With r2SCAN+rVV10, we obtain for AgAu2F12 (P-1) a magnetic moment of 0.00 μB/atom.

With r2SCAN+rVV10, we obtain for trigonal CeSiI (P-3m1) a magnetic moment of 0.00 μB/atom.